Simulation summary

According to vdW-DF3-opt1, neutral V(Ga) (3-fold site) in tetragonal YGa6 intermetallic (P4/nbm) (28-atom simulation cell) has a DOS within ~0.4 eV of E_F of 0.286 states/eV per atom.
At the r²SCAN level, La(Y) in cubic YMnNi4 intermetallic (F-43m) (1 out of 4) shows a DOS within ~0.4 eV of E_F of 0.711 states/eV per atom, a spin polarization near the Fermi level of -50.43 %, a total spin moment m_s of the cell of 22.57 μB and a highest spin magnetic moment among all atomic sites of 4.144 μB.